Simulation summary

compound & space group & case & functional & electron-phonon coupling λ \\
\hline
LuPt$_2$B & No. 180 & - & linear response in r2SCAN & 0.17 \\
Zr$_2$As$_3$Se & No. 99 & - & linear response in r2SCAN & 0.33 \\
Li$_5$Sr$_3$Ag$_2$ & No. 127 & - & linear response in r2SCAN & 0.25 \\
Hf2ZrC3 & P-3m1 & - & linear response in r2SCAN & 0.18 \\
Zr2GaN & P63/mmc & - & linear response in r2SCAN & 0.47 \\
InSb$_2$Te$_4$ & No. 166 & - & linear response in PBEsol & 0.91 \\
Li$_2$Ni$_7$Ga$_3$ & No. 69 & - & linear response in r2SCAN & 0.16 \\
D022 titanium trialuminide & - & spin-orbit: if heavy & linear response in r2SCAN & 0.17 \\
CaCoSi$_2$ & No. 11 & - & linear response in r2SCAN & 0.24 \\
rock-salt indium(III) phosphide & - & - & linear response in r2SCAN & 1.12 \\
Cu2HfIn & Fm-3m & - & linear response in r2SCAN & 0.30 \\
KSc3Se4 & R-3m & spin-orbit: if heavy & linear response in r2SCAN & 0.72 \\
Mg$_3$Ni$_2$Ga & No. 227 & - & linear response in r2SCAN & 0.19 \\
SrCaZn$_3$ & No. 63 & spin-orbit: if heavy & linear response in r2SCAN & 0.59 \\
Ba$_2$Zn$_6$Ge$_3$ & No. 189 & - & linear response in r2SCAN & 0.65 \\
Hf$_3$ZrO & No. 12 & - & linear response in r2SCAN & 0.34 \\
Ni$_5$Al$_2$Ge & No. 65 & spin-orbit: if heavy & linear response in r2SCAN & 0.26 \\
Ru$_6$Ga$_5$Ge & No. 65 & - & linear response in r2SCAN & 0.77 \\
MgZr$_4$N$_5$ & No. 87 & - & linear response in r2SCAN & 0.51 \\
Sc3AlO & Pm-3m & - & linear response in PBEsol & 0.33 \\
Sc$_4$TiN$_5$ & No. 139 & - & linear response in PBEsol & 0.35 \\
Hf2TcAl & P4/mmm & - & linear response in r2SCAN & 0.15 \\
Ta$_4$N$_5$ & No. 87 & - & linear response in PBEsol & 0.689 \\
ScTi$_4$N$_5$ & No. 12 & - & linear response in r2SCAN & 0.61 \\
Ti$_8$N$_2$H & No. 12 & - & linear response in r2SCAN & 0.49 \\
CaYIn & No. 194 & - & linear response in r2SCAN & 0.08 \\
Pt$_2$CuIn & No. 123 & - & linear response in r2SCAN & 0.16 \\
InZr$_4$N$_3$ & No. 194 & - & linear response in r2SCAN & 0.36 \\
Zr$_3$Co$_3$Ga & No. 63 & - & linear response in r2SCAN & 0.48 \\
Ag$_3$SiS$_4$ & No. 121 & - & linear response in PBEsol & 0.82 \\
Ti3Al2O & P4132 & - & linear response in r2SCAN & 0.33 \\
Nb$_2$MoB$_2$ & No. 127 & - & linear response in r2SCAN & 0.24 \\